| compound | space group | system | functional | remark | result |
|---|---|---|---|---|---|
| HgGeS₂ | - | two-dimensional crystal, cell parameters taken from HgGeSe₂ | PBEsol | - | mean NN distance 2.504 Å; thickness between the outermost atoms 4.302 Å; avg. NN distance at the S site (3 neighbors) 2.504 Å |
| cubic NdSe | Fm3̄m | cell parameters taken from NdTe | PBE | - | mean NN distance 3.224 Å; avg. NN distance at the Se site (6 neighbors) 3.224 Å |
| monoclinic KFeSe₂ | C2/c | +2% (001) biaxial strain, out-of-plane dimension fixed | r2SCAN | - | mean NN distance 2.630 Å; minimum distance from Se to its nearest neighbors 2.363 Å; maximum first-shell bond length around selenium 2.371 Å |
| LaYSc2O6 | P-3m1 | on the lattice of LaYAl2O6 | LDA | - | mean NN distance 2.006 Å; avg. NN distance at the Sc site (2 neighbors) 1.921 Å |
| monoclinic HfO2 | P21/c | +3% biaxial strain in the (100) plane, other dimensions held | PBE | doubtful | mean NN distance 2.107 Å; minimum distance from Hf to its nearest neighbors 2.079 Å; maximum first-shell bond length around hafnium 2.422 Å |
| tetragonal ZnSn₃O₄ | P4mm | cell parameters taken from CdSn₃O₄ | PBE+D3(BJ) | - | mean NN distance 2.099 Å; avg. NN distance at the Zn site (4 neighbors) 2.020 Å |
| tetragonal CaHfAg₂Sn₄ | P4/mmm | -1.5% [110] uniaxial strain, lateral dimensions fixed | PBEsol | - | mean NN distance 3.067 Å; minimum distance from Ag to its nearest neighbors 3.036 Å; maximum first-shell bond length around silver 3.206 Å |
| orthorhombic In₂AlP₂Sb | Imm2 | +1.5% (100) biaxial strain, out-of-plane dimension fixed | PBEsol | - | mean NN distance 2.549 Å; minimum distance from In to its nearest neighbors 2.573 Å; maximum first-shell bond length around indium 2.779 Å |
| PdAgCoIn | P3m1 | - | PBE | doubtful | mean NN distance 2.724 Å; c 8.673 Å |
| AsNbS4 | P-6m2 | on the lattice of SbNbS4 | PBE+D3(BJ) | - | mean NN distance 2.523 Å; avg. NN distance at the As site (6 neighbors) 2.550 Å |
| BiTiO3 | R3m | on the lattice of BiAlO3 | PBE | - | mean NN distance 2.087 Å; avg. NN distance at the Ti site (6 neighbors) 1.932 Å |
| cubic Mo₃Sn | Pm3̄n | cell parameters taken from Nb₃Sn | r2SCAN | - | mean NN distance 2.730 Å; avg. NN distance at the Mo site (14 neighbors) 3.082 Å |
| hexagonal Y₂InGaO₆ | P6̄m2 | +3% (0001) biaxial strain, out-of-plane dimension fixed | PBEsol | - | mean NN distance 2.093 Å; minimum distance from Y to its nearest neighbors 2.324 Å; maximum first-shell bond length around yttrium 2.348 Å |
| 2H-SnS₂ | - | +1.6% (0001) biaxial strain, out-of-plane dimension fixed | PBE+D3(BJ) | - | mean NN distance 2.600 Å; minimum distance from S to its nearest neighbors 2.600 Å; maximum first-shell bond length around sulfur 2.600 Å |
| tetragonal MgSnS₂ | P4mm | cell parameters taken from CdSnS₂ | rev-vdW-DF2 | - | mean NN distance 2.598 Å; avg. NN distance at the Mg site (4 neighbors) 2.521 Å |
| Sn5S4Se | C2/m | on the lattice of Pb5S4Se | PBE | - | mean NN distance 2.908 Å; avg. NN distance at the Sn site (6 neighbors) 3.026 Å |